First-principles data

Within r2SCAN+U, juangodoyite Na2Cu(CO3)2 in P21/c is found to have a calculated energy band gap of 2.03 eV.
Sr2Ni4GeSi in No. 164 was studied in DFT-r2SCAN, where its shear modulus μ equals 37.5 GPa, its Young's modulus (Y) equals 97.8 GPa, its Poisson's ratio (μ) equals 0.31, its density equals 5.68 g cm⁻³, its incompressibility K equals 79.5 GPa and its elastic anisotropy index Aᵁ equals 2.5.
Ca2PdPt3Sn4 in No. 115 was studied in DFT-r2SCAN, where its Im ε_inter at ħω = 3 eV equals 5.3 and its Im ε_inter at ħω = 5 eV equals 6.9.
Ti3Nb2Mo3 in No. 71 was studied in DFT-r2SCAN, where its hyperbolic window width equals 0.00 eV and its average interband dielectric loss factor ε″ over the 800–2500 nm band equals 50.
Mo4Mn2Al3C3 in No. 15 was studied in DFT-r2SCAN, where its Mo 4d contribution to N(EF) in states per eV per Mo atom equals 0.90, its Mn 3d contribution to N(EF) in states per eV per Mn atom equals 0.57, its Al 3p contribution to N(EF) in states per eV per Al atom equals 0.14 and its C 2p contribution to N(EF) in states per eV per C atom equals 0.10.
C6H26As2Mn3N8S6 in No. 2 was studied in r2SCAN+SOC, where its magnetic anisotropy energy density equals 0.016 MJ/m³, its MCA energy equals 0.018 meV per magnetic atom and its magnetic polarization J (spin only) equals 0.11 T.
W3Mn in No. 223 was studied in DFT-r2SCAN, where its total magnetic moment per atom equals 0.00 μ_B/atom.
Within DFT-HSE06, Rb3As2Br6Cl3 in No. 164 is found to have a calculated energy band gap of 2.61 eV.